an N vacancy decorated with 2 H atoms in the interfacial region of Si3N4 on the polar faces of GaN (amorphous Si3N4 on GaN(0001) (Ga face), interface no. 1, 5.1 Å from the interface into the Si3N4) was studied in HSE (remark: one site in one model; includes a wider rearrangement of the stack; its rebonding leaves an atom further out short of a bond; the passivant doesn't stay bonded at the defect; not checked against measurements), where its binding energy (positive if bound) relative to 2 separate atoms of interstitial H 1.8 Å into the amorphous Si3N4 (Fermi level at the VBM of GaN) equals -4.90 eV.
a free-standing (11-20) film of 10 cation layers cut from wurtzite (P63mc) GaN (with 3 H2O taken up on each face per 29 Å² cell) was studied in r2SCAN+rVV10 (remark: not checked against measurements), where its mean bond length of NH bound to 3 cations (inside the film) equals 1.95 Å and its mean Bader charge of NH bound to 3 cations (inside the film) equals -1.09 e.
Within rev-vdW-DF2, the reaction Ni(dmap)2* → Ni(dmap)* + dmap* on Al/Ni-terminated NiAl(110) precovered with 1.2 dmap per nm² (1.64 nm² cell, dmap: 1-dimethylamino-2-propoxide) (remark: this method missed its lab check on clean surfaces' barriers; the layer has a lower arrangement that the search missed; the search may have missed a lower arrangement of the layer; any barrier to entering the layer is left out; DFT didn't follow the whole path) is found to have an apparent activation barrier, referenced to the gas-phase reactant of -1.44 eV.
The etch step (*Ge)2(*SiH)Ge• + CH3Cl(g) → (*Ge)2(*SiH)GeCl + CH3(g) (the dangling bond taking Cl from CH3Cl) on Si0.5Ge0.5(100)-(2×1), with one H on each dimer atom (1.22 nm² cell) was studied in HSE06-D3(BJ)//r2SCAN+rVV10 (remark: this method missed its lab check on barriers; one random arrangement of the alloy; semilocal DFT tends to lower or remove radicals' barriers), where its barrier height ΔE‡ above the adsorbed pre-reaction complex equals 0.64 eV, its ΔE‡ measured from the separated reactants equals 0.35 eV, its E(TS) − E(adsorbed products) equals 0.44 eV and its largest forward energy span between any two states of the reaction profile, including desorption equals 0.64 eV.
Within r²SCAN, an O atom (bonded to 2 In and 1 Ga; 3.98 Å from the defect) at interstitial H (charge +1; as a hydroxyl; nearest metals Zn at 2.4 Å, In at 2.5 Å, Zn at 2.5 Å, Ga at 2.6 Å and Zn at 2.7 Å) in amorphous In-Ga-Zn oxide (In:Ga:Zn = 3:2:1) (remark: not checked against measurements; a learned potential made the glass; without the cell's charged background, about 0.2 eV higher per unit of positive charge; with the core hole its sign may differ) is found to have a ΔEB(O 1s, initial state) with respect to the pristine-film O average of 0.17 eV and an initial-state O 1s core-level binding energy shift relative to the same atom in the defect-free structure of 0.09 eV.
Within r²SCAN, a Ga atom (bonded to 5 O at 1.83 to 2.19 Å) in amorphous In-Ga-O with In:Ga = 1:5 (defect-free, melt-quenched sample 3) (remark: such values missed their lab check; a learned potential made the glass) is found to have a nuclear quadrupole coupling constant C_Q of ⁷¹Ga of 18.2 MHz and an EFG asymmetry parameter η of 0.73.
A pair made of substitutional Ga on the Mg site and a H interstitial defect in magnesium monoxide (MgO) (charge 0, C3v symmetry, local vibrational mode: the 2nd highest of 2, a bend or wag of H across its bond to Ga, 2-fold degenerate) was studied in r²SCAN, where its kinetic energy distribution (KED) fraction for the H atom in the defect equals 0.90 and its kinetic energy fraction of the mode localized on an O atom near the defect equals 0.03.
Within RPBE-D3(0) on r2SCAN+rVV10 geometries, one F atom on free-standing graphene with a single C vacancy whose 3 rim atoms are replaced by N (remark: barely checked against measurements) is found to have an adsorption energy E_ads at the most favourable site (referenced to the free atom, positive means bound) of 2.48 eV, an E_ads(½ F2) at the deepest site of -1.51 eV and a deepest-site energy referenced to an adatom on the defect-free sheet of -0.95 eV.
Within binary-encounter-Bethe (BEB) theory on G0W0 levels//ωB97X-D3(BJ), gaseous Ti(NH2)3 (name: triamidotitanium) (remark: not checked against measurements) is found to have an electron-impact ionization rate constant (Maxwellian EEDF, Te = 2 eV) of 7.4e-16 m³/s, an electron-impact ionization rate constant (Maxwellian EEDF, Te = 3 eV) of 4.4e-15 m³/s, an electron-impact ionization rate constant (Maxwellian EEDF, Te = 5 eV) of 2.3e-14 m³/s and an electron-impact ionization rate constant (Maxwellian EEDF, Te = 10 eV) of 1e-13 m³/s.
Within DD-PBE0 on HSE06 geometries, a pair made of substitutional Ga on the Al site and a H interstitial defect in alpha-aluminum(III) oxide (No. 167) (charge 0, spin 1/2, about C3 symmetry, nucleus: Al with 6 O at 1.89 to 1.96 Å and 1 H at 1.96 Å, 1.96 Å from the atom with the most spin) (remark: this charge is never the stable one; the isotropic part lacks core polarization) is found to have a ²⁷Al Fermi contact coupling A_iso of -26.6 MHz and an axial part b of the aluminum-27 hyperfine interaction (A∥ = A_iso + 2b) of 2.02 MHz.
A pair made of substitutional In and substitutional Se in elemental silicon (Si) (charge 0, spin 1/2, about C3v symmetry, nucleus: Si with 4 Si at 2.36 Å, 3.71 Å from the atom with the most spin, mean of 6 alike) was studied in DD-PBE0 on HSE06 geometries (remark: probably depends on the cell's size), where its local spin population from Voronoi analysis equals 0.014 electrons.
Within r²SCAN, a pair made of substitutional Hf on the Al site and a vacant N site in aluminium nitride (AlN) (μ_tot(q = 0) = 2 μB, μ_tot(q = -1) = 1 μB) (remark: such energies were too low in their lab check) is found to have a vertical PL energy, conduction band electron captured by the defect at q = 0 of 0.49 eV, an E_opt (vertical), electron photoionization to the conduction band from charge -1 of 1.84 eV, a photon energy of vertical emission on hole capture at charge -1, if radiative of 3.07 eV and a vertical optical ionization energy, hole to the valence band, initial charge state 0 of 4.42 eV.
Within r2SCAN+rVV10, the band of the bend of OH bonded to Hf and Ru (mixed with the antisymmetric Ru-C stretch of CH bonded to two C and Ru; the lower in wavenumber of 2 such; one mode per cell) at the reacting site after the step O-H* + Ru(EtCp)(dmpd) → O-Ru(EtCp)* + Hdmpd (dmpd = 2,4-dimethylpentadienyl) on hydroxylated monoclinic HfO2(-111), with 2.3 terminal OH and 2.3 bridging OH per nm² (1.3 nm² cell) (remark: not checked against measurements; the product may have lower forms) is found to have an absolute IR intensity A per cell (E-field perpendicular to the surface) of 8.8 km/mol.
Within RPBE//r2SCAN+rVV10, the reaction OH* + H2S → SH* + H2O (surface group's replacement) on hydroxylated wurtzite ZnO(0001), with 5.6 bridging OH per nm² (1.08 nm² cell) (remark: not checked against measurements; a barrierless path may exist; a higher saddle may lie on the way; other bonds change too; the polar slab has an unscreened field; the product isn't quite the equation's; the saddle covers only a later part of the step) is found to have a maximum uphill energy along the full pathway through desorption, from any state to any later one of 0.40 eV.
A gain peak (mostly the N-H stretch of weakly hydrogen-bonded NH bonded to two Si) in the infrared difference spectrum (after less before, reacting groups only, field normal to the surface, 20 cm-1 line width) of the step N-H* + SiHCl3 → N-SiHCl2* + HCl on (0001) face of beta-Si3N4 carrying 6.0 NH2 sites and 6.0 NH sites per nm² (cell area 1.5 nm²) was studied in r2SCAN+rVV10 (remark: such values missed their lab check in r2SCAN+rVV10; the product may have lower forms), where its harmonic vibrational wavenumber ν̃ equals 3477 cm⁻¹.
Within r²SCAN, Ga on Al's site in RuAl (Pm-3m) is found to have a net Bader charge of gallium of 0.45 e, a Ga site moment, m(Ga) of 0 μ_B, a relaxation volume of 0.4 Å^3, a d_min(Ga-Ru) of 2.58 Å and a d_min(Ga-Al) of 3.00 Å.
The 6 Ga atoms in a-In–Ga–Zn–O with cation ratio In:Ga:Zn = 5:1:6 (defect-free, melt-quenched sample 6) was studied in r²SCAN (remark: not checked against measurements; a learned potential made the glass), where its average initial-state chemical shift in Ga 1s binding energy for the 5 sites that are 4-fold coordinated by oxygen, referenced to the mean over all gallium sites equals -0.01 eV.
Within r2SCAN + harmonic transition-state theory, Cl migration by the interstitial mechanism in Ni3Al (Pm-3m) (under 1 bar of Cl2, as if the solution stayed dilute and no compound formed) (remark: not checked against measurements; run without spin, though r2SCAN would give the crystal moments; the small cell strains the interstitial, raising its energy; the small cell strains the saddle, raising its energy) is found to have a log₁₀ of the permeability Φ (atoms m⁻¹ s⁻¹) at 100 °C of -53.7, a log₁₀ of the permeability Φ (atoms m⁻¹ s⁻¹) at 400 °C of -21.7 and a log₁₀ of the permeability Φ (atoms m⁻¹ s⁻¹) at 800 °C of -6.9.
The reaction P-O + HBr → P-Br + H-O of one molecule with one P-O bond in borophosphosilicate glass (Si28B6P4O75, B:P:Si = 3:2:14) (one representative 1.56 Å P–O bond in a 143° P–O–Si linkage, with 4 O ligands on the attacked P and 1 P and 1 Si on the leaving O) was studied in r2SCAN+rVV10 (remark: the glass is a bond-switching model; other bonds change too; includes a lasting rearrangement of the glass), where its ZPE(products) − ZPE(free reactant molecule) − ZPE(empty glass) equals 0.14 eV.
An oxygen divacancy in indium gallium zinc oxide (InGaZnO4) (No. 10) (Ga and Zn ordered in rows, charge +1, spin 1/2, on the O site with 3 In and 1 Zn at a mean 2.12 Å and the O site with 3 In and 1 Zn at a mean 2.12 Å, about C2h symmetry, nucleus: In with 5 O at 2.12 to 2.20 Å, with the most spin, mean of 2 alike) was studied in HSE (remark: this charge is never the stable one), where its indium-115 quadrupole coupling constant eQV_zz/h equals 153 MHz, its EFG asymmetry parameter η equals 0.20, its local spin population from Voronoi analysis equals 0.137 electrons, its s-projected spin magnetization within the atom's PAW sphere equals 0.040 electrons, its PAW-sphere p spin population of the atom equals 0.025 electrons and its d-orbital spin population in the atom's PAW sphere equals 0.007 electrons.
Within r²SCAN, Be on In's site next to S on P's site in zinc-blende InP (F-43m) (charge 0, C3v symmetry, local vibrational mode: the 5th highest of 6, mostly of atoms other than the defect's Be, 2-fold degenerate, in a phonon gap) is found to have a mode kinetic energy fraction on S at 2.41 Å from the defect's Be of 0.58, a fraction of the mode's kinetic energy on a P atom 2.25 Å from the defect's Be atom (largest fraction among 3 such atoms) of 0.06, a kinetic energy distribution (KED) fraction for the Be atom in the defect of 0.05, a fraction of the mode's kinetic energy on a P atom 2.25 Å from the defect's Be atom (2nd largest fraction among 3 such atoms) of 0.05 and a 3rd largest fractional contribution to the mode kinetic energy among the 3 P neighbors 2.25 Å away from the Be of the defect of 0.05.
A Zn atom (bonded to 4 O at 1.92 to 2.05 Å) (the higher in coupling of 2 such) in amorphous In-Zn oxide (In:Zn = 1:2) (defect-free, quenched sample 5) was studied in r²SCAN (remark: such values missed their lab check; a learned potential made the glass), where its ⁶⁷Zn C_Q equals 42.1 MHz and its EFG asymmetry parameter η equals 0.54.
diffusion of the pair of substitutional As and a vacancy on Si sites along the (103)[010] symmetric tilt grain boundary in C11b WSi2 was studied in r²SCAN (remark: not checked against measurements), where its defect formation energy at the boundary minus that of the same defect in bulk WSi2 equals -1.23 eV.
Within r²SCAN, magnesium aluminium oxide (MgAl2O4) (No. 227) (spinel-type structure, tensile loading in the [111] direction, remaining stresses relaxed to zero) is found to have a bond distance r_Mg–O (bond with the largest elongation, ε_tensile = 12.5%) of 2.197 Å, a bond distance r_Mg–O (bond with the largest elongation, ε_tensile = 15%) of 2.323 Å, a bond distance r_Mg–O (bond with the largest elongation, ε_tensile = 17.5%) of 2.483 Å, a bond distance r_Mg–O (bond with the largest elongation, ε_tensile = 20%) of 2.685 Å, a bond distance r_Mg–O (bond with the largest elongation, ε_tensile = 22.5%) of 2.864 Å and a bond distance r_Mg–O (bond with the largest elongation, ε_tensile = 25%) of 3.059 Å.